DFT results

## γ′-Ni3Al (space group Pm-3m), Zn substituting for Ni, 1 in 24
PBEsol+DMFT results
largest lasting moment of a d shell in the paramagnet: 0.172 μB
largest instantaneous moment of a d shell: 1.008 μB

## AgCu2SnSe4 (space group I-42m), neutral Sn-on-Se antisite, 32-atom cell
DFT (r2SCAN) results
density of states within about 0.4 eV of the Fermi level: 0.376 states/eV per atom

## PdNiIn4 (space group Fmmm), neutral Pd vacancy, 24-atom cell, from the pure elements
DFT-PBEsol results
defect formation energy: 1.3 eV

## Y5PtTe4 (space group Fmmm), Y-site Lu (next to 6 Te), 1 in 15
DFT-PBEsol results
substitution energy: 0.5 eV